Calculated properties

Ti2Co [Fd-3m], Zr_Ti (6-fold site), sublattice concentration 1/16 | PBEsol | density of states within about 0.4 eV of the Fermi energy 1.145 states/eV per atom